Q: What does optB88-vdW//r2SCAN+rVV10 give for the reaction O-[C5H15N2Si]* + HfCl4 → O-HfCl3* + [C5H15N2Si]Cl at a full inhibitor layer of tris(dimethylamino)(methyl)silane (bound by SiMe(NMe2)3 + H* → SiC5H15N2* + C2H7N; 1.4 per nm²) on a-SiO<sub>2</sub> slab with 4.1 surface OH per nm² (1.45 nm² cell) (remark: not checked against measurements; an unconfirmed saddle; one patch of a glass that a learned potential made; other bonds change too; the slab has a lower form)?
A: The transition-state energy (relative to the separated reactants) is 0.64 eV and the activation barrier (from the adsorbed state) is 1.54 eV.

Task: estimate the DFT-HSE06 result for vacant O site in amorphous InGaZnO<sub>4</sub> (168-atom sample no. 1) (remark: a learned potential made the glass; not checked against measurements; the RPA puts such levels lower in energy).
Answer: transition level below conduction band (+2/0, between each charge's most stable site) -0.12 eV